{"compound": "gaseous Fe(OH)(Me-amd)", "system": "name: (N,N'-dimethylacetamidinato)(hydroxo)iron", "method": "PBE0-D3(BJ)//ωB97X-D3(BJ)", "remark": "not checked against measurements", "first vertical ionization energy [eV]": 7.13, "adiabatic ionization energy [eV]": 6.97, "adiabatic electron affinity (rearranged anion) [eV]": 0.14, "vertical detachment energy of the rearranged anion [eV]": 0.88}
{"compound": "strontium-doped tetragonal ZrO2 (P42/nmc) with a dopant cation fraction of 6.25%, compensating oxygen vacancies at a site fraction of 3.12% and the dopants filling neighboring cation planes one by one along the polar phase's c direction", "system": "stress-free, Zr30Sr2O62 cell", "method": "DFT-r2SCAN", "remark": "not checked against measurements; the tetragonal cell is distorted, and is tetragonal only on average", "average high-frequency dielectric constant ε_∞": 4.93}
{"compound": "WSi2", "space_group": "I4/mmm", "system": "C11b structure, in biaxial tension in (001), equal strains in the plane, free along its normal", "method": "DFT-r2SCAN", "remark": "past the first instability in r2SCAN", "interatomic distance of the Si-Si neighbours stretched most by the load at 14% biaxial strain [Å]": 2.904, "interatomic distance of the Si-Si neighbours stretched most by the load at 16% biaxial strain [Å]": 2.944, "interatomic distance of the Si-Si neighbours stretched most by the load at 18% biaxial strain [Å]": 2.984}
{"compound": "the reaction N2H4* + O* → NH2NH* + OH* on Ru(0001)", "method": "RPBE//rev-vdW-DF2", "remark": "not checked against measurements", "reaction energy for separately adsorbed reactants and products [eV]": 0.06}